Simulation summary

Ba3CdTa2O9 (barium cadmium tantalate) (space group P-3m1)
functional: Boltzmann equation in r²SCAN
proportion of κ_L due to wave-like phonon tunnelling at 300 K (Boltzmann equation, r2SCAN): 24.80 %
highest-to-lowest directional ratio of lattice thermal conductivity κ_l at 300 K obtained by solving the BTE with r2SCAN force constants: 1.49
minimum over directions of the lattice thermal conductivity κ_l at 300 K from r2SCAN Boltzmann transport: 1.77 W/(m·K)
mean ratio of phonon line width to phonon frequency at 300 K (DFT-BTE, r2SCAN): 4.52 %
average lattice thermal conductivity at 300 K (r2SCAN): 2.36 W/(m·K)

CaBi2Te4 (space group R-3m)
functional: Boltzmann equation in r²SCAN+rVV10
proportion of κ_L due to wave-like phonon tunnelling at 300 K (Boltzmann equation, r2SCAN): 4.52 %
highest-to-lowest directional ratio of lattice thermal conductivity κ_l at 300 K obtained by solving the BTE with r2SCAN force constants: 3.31
minimum over directions of the lattice thermal conductivity κ_l at 300 K from r2SCAN Boltzmann transport: 0.84 W/(m·K)
mean ratio of phonon line width to phonon frequency at 300 K (DFT-BTE, r2SCAN): 1.59 %
directionally averaged lattice thermal conductivity κ_L at 300 K from the r2SCAN phonon BTE: 2.12 W/(m·K)